{"compound": "MgPd2Zn5", "space_group": "Pbam", "method": "r2SCAN", "partial DOS of Pd 4d states at E_F per eV and Pd atom": 0.14, "partial DOS of Zn 3d states at E_F per eV and Zn atom": 0.006}
{"compound": "Cu15 Pt1 Zn4", "space_group": "P4/mmm, no. 123", "method": "r2SCAN", "N(E_F) including spin-orbit coupling [per eV per atom]": 0.29, "binding energy per atom relative to free atoms (SOC included) [eV/atom]": 3.56}